Simulation summary

We ran r2SCAN on Pd₁₂WMg₃ (P4/mmm) and found that its volume-specific absorption cross-section σ_abs/V of a small sphere in H₂O (400–700 nm) is 13 μm²/μm³ and its volume-specific absorption cross-section σ_abs/V of a small sphere in H₂O (700–1350 nm) is 3.6 μm²/μm³.
We ran r2SCAN on SnZn₂Sc₂ (P4/mbm) and found that its volume-specific absorption cross-section σ_abs/V of a small sphere in H₂O (400–700 nm) is 15 μm²/μm³ and its volume-specific absorption cross-section σ_abs/V of a small sphere in H₂O (700–1350 nm) is 5.2 μm²/μm³.
When Nb₂SnAgS₄ (P3̄m1) is calculated with r2SCAN, the volume-specific absorption cross-section σ_abs/V of a small sphere in H₂O (400–700 nm) is 13 μm²/μm³ and the volume-specific absorption cross-section σ_abs/V of a small sphere in H₂O (700–1350 nm) is 6.8 μm²/μm³.
When Y4Ga2O (I4/mmm) is calculated with r2SCAN, the volume-specific absorption cross-section σ_abs/V of a small sphere in H₂O (400–700 nm) is 22 μm²/μm³ and the volume-specific absorption cross-section σ_abs/V of a small sphere in H₂O (700–1350 nm) is 5.6 μm²/μm³.
When Rh₆RuMg (P4/mmm) is calculated with r2SCAN, the volume-specific absorption cross-section σ_abs/V of a small sphere in H₂O (400–700 nm) is 7.2 μm²/μm³ and the volume-specific absorption cross-section σ_abs/V of a small sphere in H₂O (700–1350 nm) is 1.7 μm²/μm³.
When YIr2P (I41/amd) is calculated with r2SCAN, the volume-specific absorption cross-section σ_abs/V of a small sphere in H₂O (400–700 nm) is 13 μm²/μm³ and the volume-specific absorption cross-section σ_abs/V of a small sphere in H₂O (700–1350 nm) is 4.7 μm²/μm³.
We ran r2SCAN on RuMg₂Sc (Immm) and found that its volume-specific absorption cross-section σ_abs/V of a small sphere in H₂O (400–700 nm) is 12 μm²/μm³ and its volume-specific absorption cross-section σ_abs/V of a small sphere in H₂O (700–1350 nm) is 3.6 μm²/μm³.
When V3Mn2 (P4/mmm) is calculated with r2SCAN, the volume-specific absorption cross-section σ_abs/V of a small sphere in H₂O (400–700 nm) is 9.7 μm²/μm³ and the volume-specific absorption cross-section σ_abs/V of a small sphere in H₂O (700–1350 nm) is 5.4 μm²/μm³.
When Cu18Ga (R-3) is calculated with r2SCAN, the volume-specific absorption cross-section σ_abs/V of a small sphere in H₂O (400–700 nm) is 28 μm²/μm³ and the volume-specific absorption cross-section σ_abs/V of a small sphere in H₂O (700–1350 nm) is 0.91 μm²/μm³.
We ran r2SCAN on CoZrSc₂ (Pnma) and found that its volume-specific absorption cross-section σ_abs/V of a small sphere in H₂O (400–700 nm) is 14 μm²/μm³ and its volume-specific absorption cross-section σ_abs/V of a small sphere in H₂O (700–1350 nm) is 4.4 μm²/μm³.
We ran r2SCAN on AlZn₂Pd (P4/mmm) and found that its volume-specific absorption cross-section σ_abs/V of a small sphere in H₂O (400–700 nm) is 18 μm²/μm³ and its volume-specific absorption cross-section σ_abs/V of a small sphere in H₂O (700–1350 nm) is 4.1 μm²/μm³.
When Al₄PtSc₅ (P4/mmm) is calculated with r2SCAN, the volume-specific absorption cross-section σ_abs/V of a small sphere in H₂O (400–700 nm) is 16 μm²/μm³ and the volume-specific absorption cross-section σ_abs/V of a small sphere in H₂O (700–1350 nm) is 3.9 μm²/μm³.